Simulation summary

crystal	space group	system	functional	remark	result
PtRuAl2	Fm-3m	lattice parameters set to PtNiAl2 values	DFT-PBEsol	-	density of states within about 0.2 eV of the Fermi level 0.281 states/eV per atom; mean Fermi velocity 4.861 10⁵ m/s
Ca4CuZn	P4/mmm	lattice parameters set to Ca4AuZn values	HSEsol	-	density of states within about 0.2 eV of the Fermi level 0.759 states/eV per atom
Zr2BiSb	R3m	under uniaxial strain of -0.75% in the [0001] direction	DFT-HSE06	-	density of states within about 0.2 eV of the Fermi level 0.188 states/eV per atom; mean Fermi velocity 3.184 10⁵ m/s; energy relative to the unstrained cell 0.347 meV/atom; uniaxial stress, positive in tension -0.570 GPa
LaIn2Ge2	P-3m1	-	r2SCAN+SOC	-	density of states within about 0.2 eV of the Fermi level 0.380 states/eV per atom
Sc2PBi	P63/mmc	pressurized to 1.5 GPa	TM	-	density of states within about 0.2 eV of the Fermi level 0.626 states/eV per atom
BaNiZnAs2	I-4m2	-	DFT-PBEsol	-	density of states within about 0.2 eV of the Fermi level 0.584 states/eV per atom; shear modulus (Hill average) 26.82 GPa; Young's modulus (Hill average) 70.77 GPa; elastic constant C11 122.7 GPa; elastic constant C12 34.12 GPa; elastic constant C13 55.44 GPa
SnGe2Pb5	R3m	-	MS2	-	density of states within about 0.2 eV of the Fermi level 0.217 states/eV per atom
Mn2AlGe	I4mm	lattice parameters set to Mn2GaGe values	DFT-r2SCAN	doubtful: the cells may be in different spin or electronic states, so their differences needn't come from the stated change	density of states within about 0.2 eV of the Fermi level 0.742 states/eV per atom; mean Fermi velocity 1.747 10⁵ m/s
Ir2CuZn	C2/m	-	AM05	-	density of states within about 0.2 eV of the Fermi level 0.903 states/eV per atom; mean Fermi velocity 3.238 10⁵ m/s
NiAu4Cu	P4/mmm	-	r2SCAN+rVV10	-	density of states within about 0.2 eV of the Fermi level 0.421 states/eV per atom
WGe	P213	under uniaxial strain of -3% in the [111] direction	DFT-r2SCAN	-	density of states within about 0.2 eV of the Fermi level 0.573 states/eV per atom; energy relative to the unstrained cell 14.63 meV/atom; uniaxial stress, positive in tension -10.15 GPa
SrMgZn2Ge2	P-3m1	-	SOGGA	-	density of states within about 0.2 eV of the Fermi level 0.232 states/eV per atom